Simulation summary

1. ferroelectric Pca2_1 Hf0.5Zr0.5O2(001) film sandwiched between Mo(110) electrodes under short-circuit conditions, bcc molybdenum constrained to the film's in-plane cell, ordered alloy 8 cationic layers thick, one domain, sharp interfaces, 1/6 surplus oxygen per outer-layer cation on the top-electrode side, polarization defined against cubic fluorite and pointing away from that side: r2SCAN+rVV10 (remark: not checked against measurements) normal component of the zero-field polarization for the geometry of the film's central layers, measured from centrosymmetric cubic fluorite 56.1 μC/cm², displacement field D in the middle of the film 56.3 μC/cm², out-of-plane lattice strain in the center of the film relative to bulk under the same in-plane strain -0.1 %, mean bulk cation–anion polar displacement along the out-of-plane direction 0.29 Å
2. polar orthorhombic (Pca21) ZrO2 with Co on 9.38% of the cation sites and compensating vacancies on 4.69% of the O sites, no applied stress, random alloy modelled by one Zr29Co3O61 SQS, single-domain, axis convention: 1 the longest axis, 3 parallel to P on the fluorite-referenced branch: r2SCAN+rVV10 (remark: not checked against measurements) piezoelectric tensor component e33 -0.76 C/m2, piezoelectric tensor component e31 -0.47 C/m2, piezoelectric tensor component e32 -1.20 C/m2, piezoelectric tensor component e15 -0.02 C/m2, piezoelectric tensor component e24 0.65 C/m2
3. first intermediate in the aqueous cleavage of the Si-N bond of Si(OH)F2-NHSiH3 (a cluster model of silicon nitride) by HF with H3O⁺, 3 further explicit waters, etchant at 1 mol/L, its parts already together, associative path; at this point: adduct: ωB97M-V/SMD//B3LYP-D4 Wiberg bond order (WBO) of the silicon–nitrogen bond to the leaving group 0.73, IAO atomic charge at the Si centre 1.99 e, net atomic charge of the leaving N from IAO population analysis -1.18 e
4. the gas-phase dissociative electron attachment e⁻ + Nb(NtBu)F3 → Nb(NtBu)F2 + F⁻: r2SCAN-D4//ωB97X-D3(BJ) (remark: not checked against measurements) 0 K thermochemical threshold energy 2.96 eV
5. aqueous-phase reaction of HF, aided by H3O⁺, with the silicon nitride model compound Si(OH)3-NHSiH3 to break the Si–N bond, 3 additional explicit water molecules, 1 M preassociated etchant, associative pathway: DLPNO-CCSD(T)/CBS//B3LYP-D4 plus ωB97M-V/SMD solvation (remark: this method missed its lab check; the change with temperature is unreliable; ωB97M-V's Si-N barriers are far below those from measured etch rates) log10 of the Eyring rate constant per bond (s⁻¹) at 80 °C and 1 M preassociated etchant 6.5
6. amorphous InGaZnO4 (cooled at 3 K/ps), O atom (neighbours Ga at 1.87 Å (which has 4 O), In at 2.17 Å (5 O), In at 2.20 Å (5 O), Zn at 2.36 Å (4 O)), defect-free, quenched sample 3, 1 eV broadening, energy scale calibrated to ZnO's measured peak: r2SCAN with a full core hole (remark: such values missed their lab check; a learned potential made the glass) X-ray absorption onset E_onset at the O K edge (0.25 Mb criterion) 531.99 eV, O K-edge XAS centroid (528–548 eV) 538.37 eV, O K-edge NEXAFS peak position (1st of 3) 533.9 eV, position of the 2nd of 3 oxygen K-edge absorption peaks 538.6 eV, O K-edge XAS peak energy E_peak (3rd of 3) 544.9 eV
7. reaction MoH2(EtCp)2(g) + 7 N2H4(g) → Mo(s) + 14 HCN(g) + 17 H2(g): CCSD(T) with measured sublimation enthalpies 298 K reaction enthalpy 10.37 eV
8. the reaction cyclo[CH(O)CHCHCHCHCH]* → C6H6* + O* on Ru(0001): optB88-vdW//rev-vdW-DF2 (remark: not checked against measurements) surface reaction energy ΔE, each adsorbate in its own cell -1.32 eV
9. Al5 cluster adsorbed on the bare theta-TaN(0001) surface with Ta termination, most stable cluster geometry obtained, surface reaction not included: RPBE (remark: the same calculation in r2SCAN+rVV10 missed its lab check; a larger cell may hold a lower, longer shape) −E_form per atom of the adsorbed cluster, relative to isolated adatoms (positive = stable) 0.46 eV, energy to remove one atom from the cluster as an isolated adatom 0.96 eV, energy per atom relative to the bulk metal -0.76 eV, average binding energy per atom of the supported cluster, free-atom reference (positive = bound) 3.91 eV, E_frag (3 + 2 atoms, fragments adsorbed) 1.03 eV
10. amorphous In2O3, In atom (bonded to 6 O; 3.76 Å from the defect) at an O vacancy holding one H (charge +1; as H on metal; the missing O was bonded to 4 In; nearest metals In at 1.9 Å, In at 2.2 Å, In at 2.3 Å, In at 2.5 Å and In at 3.7 Å): HSE06 on r2SCAN geometries (remark: such values missed their lab check, which had only other elements; a learned potential made the glass) ¹¹⁵In quadrupolar coupling constant C_Q 160 MHz
11. one S atom on free-standing graphene with a single C vacancy: RPBE-D3(0) on r2SCAN+rVV10 geometries (remark: r2SCAN+rVV10 missed the one such barrier measured; only between two bound sites, not for getting free; partly strain, at r2SCAN+rVV10's lattice constant) Ea for sheet penetration from the landing site 2.78 eV
12. sapphire (Al2O3), phosphorus substitutional on oxygen: r2SCAN with HSE06 band edges (remark: the carriers may be the host's own; a charge may not be stable; this method missed its lab check) highest stable charge q 7 e
13. Cr adatom on a free-standing 1H-WS2 monolayer with a nearest-neighbour S divacancy in the top layer, landing site when arriving from above, periodic 79-atom sheet: HSE06+rVV10 on r2SCAN+rVV10 geometries HOMO energy referenced to vacuum at the atom-bearing face -5.38 eV, LUMO energy referenced to vacuum at the atom-bearing face -4.31 eV
14. unsupported (111) nanosheet comprising 2 cationic layers of m-ZrO2 (P21/c), 4 H2O adsorbed on each surface per 49 Å² cell: one-shot HSE06 on r2SCAN+rVV10 orbitals and geometries (remark: the same calculation in r2SCAN+rVV10 missed its lab check) surface formation energy (mean of both faces, relative to the crystal and free H2O at 0 K) -0.1 J/m2, E_ads per H2O on the clean slab (negative if exothermic) -0.997 eV
15. gas-phase electron-impact dissociative ionization e + SeO2(OH)2 → SeO2(OH)⁺ + OH + 2e: B2GP-PLYP-D3(BJ)//ωB97X-D3(BJ) (remark: not checked against measurements) 0 K thermochemical threshold energy 12.99 eV
16. Si0.5Ge0.5(100)-2×1 capped with one F per dimer atom, etch step F(g) → F (on its neighbour Si), with none of the surface's bonds parted (the first reaction of F• near the Ge-Si back bond of (*Si)2(*SiF)GeF), at a site where one Si atom starts bonded to Si at 2.35, Ge at 2.39, Ge at 2.40, Ge at 2.40 Å, 1.22 nm² cell: RPBE//r2SCAN+rVV10 (remark: not checked against measurements; its electronic state is in doubt; one random arrangement of the alloy) reaction energy relative to the separated reactants -3.45 eV